1. HfCrFeAl in F-43m, (110) surface, 6.5 Å film: PBEsol+DMFT maximum dynamically screened moment of a d shell in the paramagnetic state 3.530 μB, max. d-shell μ_inst 3.761 μB